According to r2SCAN+rVV10, a Mo substitutional on In (Mo_In) in cubic ordered In0.75Al0.25As [P-43m, No. 215] (ordered alloy) (remark: the spin is unsure) has a unpaired electrons (charge +1) of 2 and a local moment on the Mo atom (charge +1, in its PAW sphere) of 1.68 μB.
At the r2SCAN+rVV10 level, a vanadium substitutional on Ge in cristobalite-like GeSe2 [I-42d, No. 122] shows a unpaired electrons (charge +1) of 0.0, a unpaired electrons (charge 0) of 1, a unpaired electrons (charge -1) of 2, a unpaired electrons (charge -3) of 2, a local moment on the V atom (charge 0, in its PAW sphere) of 1.12 μB and a local moment on the V atom (charge -1, in its PAW sphere) of 1.81 μB.
At the r2SCAN level, C in an interstitial position (C_i) in Ge (remark: the spin is unsure; a lower state may be missing) shows a unpaired electrons (charge +1) of 1, a unpaired electrons (charge 0) of 0.0, a unpaired electrons (charge -1) of 1, a local moment on the C atom (charge +1, in its PAW sphere) of 0.38 μB and a local moment on the C atom (charge -1, in its PAW sphere) of 0.36 μB.
According to r2SCAN, Mg on Al's site in wurtzite AlN [P63mc] has a unpaired electrons (charge 0) of 1 and a unpaired electrons (charge -1) of 0.0.